Computed values

[r2SCAN+U shifted to the HSE06 gap] RhFeCa3O6 (space group R-3c, rhombohedral): refractive index at 589 nm (across c) = 2.14, refractive index at 589 nm (along c) = 2.49
[r2SCAN shifted to the HSE06 gap with spin–orbit coupling] ScBi2Rb3Se6 (space group C2/m, monoclinic): refractive index at 589 nm (perpendicular to the ab plane) = 3.20, refractive index at 589 nm (along a) = 4.73, refractive index at 589 nm (along b) = 4.75
[r2SCAN+rVV10 shifted to the HSE06 gap] K2PoCl8 (space group C2/m, monoclinic): refractive index at 589 nm (along b) = 1.78, refractive index at 589 nm (at 23° from a) = 1.79, refractive index at 589 nm (at 49° from c) = 2.07
[r2SCAN shifted to the HSE06 gap] PuLuO4 (space group P4/mmm, tetragonal): refractive index at 589 nm (across c) = 3.35, refractive index at 589 nm (along c) = 2.76
[r2SCAN+rVV10 shifted to the HSE06 gap] Tl2TeI2Cl4 (space group I4/m, tetragonal): refractive index at 589 nm (across c) = 2.50, refractive index at 589 nm (along c) = 3.14
[r2SCAN+U shifted to the HSE06 gap] Al2Mn6Ca7SrO20 (space group P1, triclinic): refractive index at 589 nm (nearly perpendicular to the ab plane) = 2.09, refractive index at 589 nm (at 5° from b) = 2.18, refractive index at 589 nm (along a) = 2.28
[r2SCAN shifted to the HSE06 gap] Na3As (space group P6_3cm, hexagonal): refractive index at 589 nm (across c) = 3.04, refractive index at 589 nm (along c) = 3.22
[r2SCAN+rVV10 shifted to the HSE06 gap] Sr2MgTe3 (space group Pnma): refractive index at 589 nm (along a) = 2.63, refractive index at 589 nm (along b) = 2.58, refractive index at 589 nm (along c) = 2.63
[r2SCAN+U+rVV10 shifted to the HSE06 gap] MoNa3Cl6 (space group P-31c, trigonal): refractive index at 589 nm (across c) = 1.78, refractive index at 589 nm (along c) = 1.79 [experimental value: refractive index 1.662 (single crystal, greatest principal value, grain section value), refractive index 1.646 (single crystal, least principal value, grain section value)]
[r2SCAN+rVV10 shifted to the HSE06 gap] C16H19BrN2O (space group P-1): refractive index at 589 nm (nearly perpendicular to the bc plane) = 1.66, refractive index at 589 nm (at 5° from c) = 1.84, refractive index at 589 nm (at 23° from b) = 1.96
[r2SCAN shifted to the HSE06 gap] Ba2BiRuO6 (space group P63/mmc): refractive index at 589 nm (across c) = 2.77, refractive index at 589 nm (along c) = 3.12
[r2SCAN+rVV10 shifted to the HSE06 gap] Zr3MnRb2S8 (space group R3m, rhombohedral): refractive index at 589 nm (across c) = 2.84, refractive index at 589 nm (along c) = 2.28